According to r2SCAN, CaF2-type PtAl₂ (-1.2% [111] uniaxial strain) has a DOS within ~0.2 eV of E_F of 0.377 states/eV per atom, a Fermi-surface average of v_F of 10.35 10⁵ m/s, a strain energy of 1.057 meV per atom and a σ_uniaxial (tensile > 0) of -1.570 GPa.

According to r2SCAN-L, hexagonal As1 Mo1 in P6₃/mmc has a DOS within ~0.2 eV of E_F of 0.513 states/eV per atom.

At the r2SCAN+rVV10 level, hexagonal Ge1 Ni2 in P6₃/mmc (-0.5% biaxial strain parallel to (112̄0)) shows a DOS within ~0.2 eV of E_F of 0.572 states/eV per atom, a strain energy of 0.446 meV per atom and an average in-plane stress (tensile positive) of -1.356 GPa.

At the PBEsol level, hexagonal Ba1 Cu3 Rh2 in P6/mmm (at the lattice parameters of BaRh₂Zn₃) shows a DOS within ~0.2 eV of E_F of 1.028 states/eV per atom.

According to r2SCAN+SOC, La4Mg3Ga in R-3m has a DOS within ~0.2 eV of E_F of 1.055 states/eV per atom.

According to PBEsol, HfPS in P4/nmm has a DOS within ~0.2 eV of E_F of 0.285 states/eV per atom, a Voigt–Reuss–Hill shear modulus of 60.94 GPa, a modulus of elasticity (Hill average) of 159.0 GPa, a stiffness matrix element C11 of 189.1 GPa, a stiffness matrix element C12 of 109.5 GPa and a stiffness matrix element C13 of 103.2 GPa.

According to r2SCAN, KDyTe2 in R-3m has a DOS within ~0.2 eV of E_F of 1.180 states/eV per atom, a Fermi-surface average of v_F of 0.818 10⁵ m/s, a spin polarisation in the vicinity of the Fermi level of -86.39 % and a maximum local spin moment of 4.788 Bohr magnetons.

At the r2SCAN level, tetragonal Rh5 Zn1 in P4/mmm (+1.6% biaxial strain parallel to (001)) shows a DOS within ~0.2 eV of E_F of 1.263 states/eV per atom, a strain energy of 6.985 meV per atom and an average in-plane stress (tensile positive) of 4.771 GPa.